Computed values

* ordered In0.5GaAl0.5O3 (space group R3, #146): AM05 (remark: doubtful) direction-averaged hole mass mh (harmonic mean) 1.633 m₀
* PbSb4Te7 (space group P-3m1): SCAN calculated E_gap (HOMO-LUMO) 0.102 eV
* Ti-Mo compound TiMo (space group Cmmm, #65): r2SCAN+SOC mean density of states in a window of roughly ±0.2 eV centred on EF 1.106 states/eV per atom, average band velocity magnitude at EF 4.646 10⁵ m/s
* magnesium titanium oxide Mg2Ti3O8 (space group C2/m, #12), (100) surface plane, 4.9 Å film: PBE+U EA 1.99 eV
* AuHO2 (space group Pmn21): DFT (PBE) volume per atom 10.4 A^3/atom
* Si2CGe (space group Cm, #8), As substitutional on Ge (site 1 of 2), 25% As: DFT (PBEsol) lattice constant a 11.33 angstrom, unit cell dimension b 3.466 angstrom, unit-cell edge length c 6.171 angstrom, average distance from the dopant site to its 4 nearest neighbors 2.383 angstrom, ΔV/V (per-atom volumes) 0.103 %
* copper oxide CuO, (101) thin film, about 8 Å thick, with Se for the outermost O: PBE+D4 mean density of states in a window of roughly ±0.2 eV centred on EF 0.422 states/eV per atom, spin polarisation in the vicinity of the Fermi level 6.40 %, maximum local spin moment 0.333 μB
* rhombohedral K2Sn2O3 (space group R-3m, #166): MACE-MPA-0 (machine-learned potential) maximum phonon frequency at Γ (simulation cell) 606.4 cm^-1